With HSE06, we obtain for A15 V3Ge [Pm-3n] (-1.5% strain applied along the [001] axis) a calculated bandgap energy of 0.0 eV. Experiment gives unstrained V3Ge (A15, Pm-3n) a band gap of 0 eV (a metal, no gap).